Simulation summary

Hf₂ZrSn₂Se₁₀ (space group P3̄m1, No. 164), neutral point defect Vac(Se) (site 4 of 5), 45-atom supercell | r²SCAN+D3(BJ) (remark: doubtful: the moment doesn't fit the electron count, so bands are partly filled on this k-mesh) | total magnetic moment per cell 1.861 μ_B | largest local spin magnetic moment μ_spin 0.346 μ_B
YNiP₂(1 0 0) (space group I4̄m2, No. 119), 7.5 Å thick film | r²SCAN+rVV10 | WF 3.95 eV
CdZn₅SeTe₅ (space group P3m1, No. 156), neutral point defect Cuᵢ, 36-atom supercell, elemental reference states | SCAN+rVV10 (remark: doubtful: it includes the strain energy of another functional's geometry) | energy of formation 2.28 eV
Ba₂F₂BrI (space group P4mm, No. 99), neutral point defect Vac(Br), 24-atom supercell | hybrid DFT (HSE06) | theoretical largest Eg near the Fermi energy 3.976 eV | theoretical HOMO-LUMO energy gap ΔEHL 0.870 eV | total magnetic moment per cell 1 μ_B | largest local spin magnetic moment μ_spin 0.019 μ_B
HfZrTiN3 (space group P2/m) | DFT-PBEsol | DOS within ~0.4 eV of EF 0.340 states/eV per atom
V₈Co (space group I4/mmm, No. 139) | MEAM (force field) (remark: without LO-TO splitting) | highest optical phonon frequency at Γ 285 cm-1
SrMoO₄(1 0 0) (space group Cmcm, No. 63), 3.8 Å thick film | DFT-PBEsol | theoretical lowest direct bandgap 4.365 eV
2H-Ag, point defect Pb(Ag), 1 out of 36 | optB88-vdW | DOS within ~0.4 eV of EF 0.255 states/eV per atom
Si₂Te, neutral point defect Vac(Si) (next to 4 Si) in a sheet, 24-atom supercell | DFT (r2SCAN) | vertical distance between the top and bottom atoms 7.226 angstrom | mean outward displacement of first-shell atoms from the defect site -0.367 angstrom | displacement d_max of the most displaced host atom 1.157 angstrom
chalcopyrite ZnGeN₂ | MACE-MPA-0 (machine-learned potential) | incompressibility 169 GPa
Mo₂Se₃Te (space group C2/m, No. 12) | PET-OMat-S+D3(BJ) (machine-learned potential) (remark: without LO-TO splitting) | highest optical phonon frequency at Γ 335 cm-1
MgZn7S7Te (space group P1), In substituting for Zn (site 3 of 7), 1 in 14 | DFT-PBEsol | substitution energy E_sub 1.76 eV